DFT results

At the r2SCAN on r2SCAN+rVV10 geometries level, an F atom (in F5Mo; bonded to Mo, and to Zn of the surface; F-Mo 1.98 Å, F-surface Zn 2.13 Å) of reacted MoF6 (split into F5MoO (with O from the slab, on Zn) and F (on Zn)) on wurtzite ZnO(10-10) bearing 11.9 F per nm² after fluorination (0.75 nm⁻² coverage) (remark: the surface is metastable, as it has a lower form; other products may be lower) shows a ground-state q_Bader(F) of -0.70 e, a final-state Bader charge of F, including the core-hole charge of -0.01 e and a number of electrons gained by the adsorbate on core-hole formation from Bader analysis, which overestimates the charge transfer of 0.20.
According to r2SCAN on r2SCAN+rVV10 geometries, a surface F atom (bonded to Hf; 1.7 Å below the adsorbate-free surface's top heavy atom) beside intact adsorbed PH3 on amorphous HfO2 bearing 6.7 fluorine atoms per square nanometer (0.84 nm⁻² coverage) (remark: one small patch, and a learned potential made the glass; the surface is metastable, as it has a lower form; a bond of the surface opens) has a ground-state q_Bader(F) of -0.75 e and a final-state Bader charge of F, including the core-hole charge of 0.01 e.
According to r2SCAN on r2SCAN+rVV10 geometries, an F atom (bonded to S; F-S 1.69 Å; one of 2 alike) of intact adsorbed SF4 on pristine Cu(111) (1.14 nm⁻² coverage) has a ground-state q_Bader(F) of -0.66 e, a final-state Bader charge of F, including the core-hole charge of -0.01 e, a number of electrons gained by the adsorbate on core-hole formation from Bader analysis, which overestimates the charge transfer of 0.60 and a range (max − min) of F 1s shifts over like atoms in the initial-state approximation of 0.07 eV.